Compound & System & Functional & e²qQ/h of ²⁷Al [MHz] & N↑ − N↓ in the atom's Voronoi cell [electrons] \\
\hline
AlN & Mg replacing Al paired with Ti replacing Al (Mg_{Al}–Ti_{Al}), charge +1, spin 1/2, about Cs symmetry, nucleus: Al with 4 N at 1.87 to 1.91 Å, 1.91 Å from the atom with the most spin & DD-PBE0 on HSE06 geometries & 5.70 & -0.002 \\